* ordered K$_{0.5}$Na$_{0.5}$BiO$_2$ [C2]: hybrid DFT (HSE06) calculated E$_g$ (direct) 2.52 eV
* Mg$_2$SiO$_4$ [P-3m1]: hybrid DFT (HSE06) calculated E$_g$ (direct) 6.67 eV; vs observed: Mg2SiO4 (forsterite, Pnma): optical gap 7.5 eV (single crystal, onset of absorption, possibly excitonic, band gap may be higher, optical transmission)
* LaY$_3$I$_6$ [Cm]: hybrid DFT (HSE06) calculated E$_g$ (direct) 1.02 eV
* LuBiF$_6$ [P312]: hybrid DFT (HSE06) calculated E$_g$ (direct) 6.90 eV, mass per unit volume 5.59 g/cm^3, energy above the lowest-energy combination of other phases 50 meV/atom
* Ba2NiC2Te [P2/c]: hybrid DFT (HSE06) calculated E$_g$ (direct) 1.16 eV
* Lu$_3$Zn$_3$Ge$_2$TaO$_{14}$ [P321]: hybrid DFT (HSE06) calculated E$_g$ (direct) 5.19 eV, calculated electronic band gap E$_g$ with SOC included 5.10 eV, mass per unit volume 7.38 g/cm^3, energy above the lowest-energy combination of other phases 78 meV/atom
* NaAg(CO$_3$)$_2$ [I4/m]: DFT (r2SCAN) calculated E$_g$ (direct) 1.08 eV
* BaReO$_3$N [Pnma]: hybrid DFT (HSE06) calculated E$_g$ (direct) 4.80 eV, calculated electronic band gap E$_g$ with SOC included 4.77 eV, mass per unit volume 6.10 g/cm^3, energy above the lowest-energy combination of other phases 17 meV/atom